1. Sr5P8 (space group C2/m): r2SCAN+rVV10 heat of formation -1.1 eV atom⁻¹
2. NbNi2B2 (space group I4/mmm): DFT-r2SCAN heat of formation -0.6 eV atom⁻¹
3. Cu3AsSe3S (space group Cm): DFT-HSE06 heat of formation -0.3 eV atom⁻¹
4. Sc4C3 (space group I-43d): r2SCAN+rVV10 heat of formation -0.7 eV atom⁻¹
5. Bi2MgTe4 (space group R-3m): DFT-r2SCAN heat of formation -0.5 eV atom⁻¹
6. Ba3FeRu2O9 (space group P63/mmc): DFT-r2SCAN heat of formation -2.2 eV atom⁻¹
7. K2PdF4 (space group C2/m): rev-vdW-DF2 heat of formation -2.3 eV atom⁻¹
8. La3Pd2In3 (space group P-62m): DFT-r2SCAN heat of formation -0.8 eV atom⁻¹
9. CaMgAl (space group Cmcm): DFT-r2SCAN heat of formation -0.2 eV atom⁻¹
10. CsBiMo2O8 (space group Pccm): DFT-r2SCAN heat of formation -2.1 eV atom⁻¹
11. SrAlTaO5 (space group C2/c): DFT-HSE06 heat of formation -3.2 eV atom⁻¹
12. TiGe2O6 (space group P42/mnm): DFT-r2SCAN heat of formation -2.3 eV atom⁻¹